Calculated properties

At the harmonic transition-state theory on rev-vdW-DF2 level, the reaction cyclo[C(CH2CH3)(SiH3)CHCHCHCH]* → (EtCp)* + SiH3* on Co/Si-terminated CoSi2(110) (remark: this method missed its lab check on barriers; a lower path, on which other bonds change too, may exist; it probably has a faster way to split) shows a log10 of the forward rate coefficient in s⁻¹ at 200 °C of -7.9, a log10 of the forward rate coefficient in s⁻¹ at 300 °C of -4.2, a log10 of the forward rate coefficient in s⁻¹ at 400 °C of -1.5, a log10(k_rev/s⁻¹) at 300 °C, per site at unit coverages of -10.4 and a log10 of the reactive sticking coefficient at 300 °C of -9.5.
At the harmonic transition-state theory on RPBE//rev-vdW-DF2 level, the dissociation of adsorbed N2H4 into adsorbed NH2NH and H on Ir(211) with 1.6 preadsorbed Cp ligands per nm² (slab area 1.82 × 10⁻¹⁴ cm² per cell) shows a log10 of the forward rate coefficient in s⁻¹ at 200 °C of 7.5, a log10 of the forward rate coefficient in s⁻¹ at 300 °C of 8.5, a log10 of the forward rate coefficient in s⁻¹ at 400 °C of 9.1 and a log10(k_rev/s⁻¹) at 300 °C, per site at unit coverages of 0.7.
According to harmonic transition-state theory on optB88-vdW//rev-vdW-DF2, the dissociation step *CHCHCCHCHCHCO → *CHCHCHCCHCH + *CO on the (100) facet of Rh (remark: the same calculation in rev-vdW-DF2 missed its lab check on barriers) has a log10 of the forward rate coefficient in s⁻¹ at 200 °C of 4.7, a log10 of the forward rate coefficient in s⁻¹ at 300 °C of 6.2, a log10 of the forward rate coefficient in s⁻¹ at 400 °C of 7.4 and a log10(k_rev/s⁻¹) at 300 °C, per site at unit coverages of 1.5.
At the harmonic transition-state theory on rev-vdW-DF2 level, AlH(CH3)(ads) → Al(CH3)(ads) + H(ads) on RuAl(110) with mixed Al/Ru termination (remark: this method missed its lab check on barriers) shows a log10 of the forward rate coefficient in s⁻¹ at 200 °C of 12.1, a log10 of the forward rate coefficient in s⁻¹ at 300 °C of 12.3 and a log10 of the forward rate coefficient in s⁻¹ at 400 °C of 12.5.